formula	symmetry	functional	result
Al3GaSb4	P-43m	PET-OMat-S (machine-learned potential)	shear modulus (Hill average) 28.98 GPa; Young's modulus (Hill average) 72.53 GPa; energy of mixing from GaSb and AlSb in the F-43m structure 1.684 meV/atom; Poisson's ratio (Hill average) 0.252; Vickers hardness (empirical estimate) 4.376 GPa; longitudinal speed of sound in a polycrystal 4.463 km/s
V₂HfTa₂C₅	Imm2, #44	MACE-MPA-0 (machine-learned potential)	shear modulus (Hill average) 190.8 GPa; Young's modulus (Hill average) 474.7 GPa; Poisson's ratio (Hill average) 0.244; longitudinal speed of sound in a polycrystal 7.168 km/s; transverse speed of sound in a polycrystal 4.173 km/s; elastic Debye temperature 626.6 K
Sc4AlN5	Immm	DFT-PBEsol	shear modulus (Hill average) 161.9 GPa; Young's modulus (Hill average) 389.4 GPa; Poisson's ratio (Hill average) 0.203; longitudinal speed of sound in a polycrystal 10.04 km/s; transverse speed of sound in a polycrystal 6.132 km/s; elastic Debye temperature 915.6 K
Y₄As₂S₃	P-6m2, #187	DFT-r2SCAN	shear modulus (Hill average) 33.39 GPa; Young's modulus (Hill average) 86.33 GPa; elastic constant C11 122.0 GPa; elastic constant C12 58.80 GPa; elastic constant C13 31.21 GPa; elastic constant C33 138.9 GPa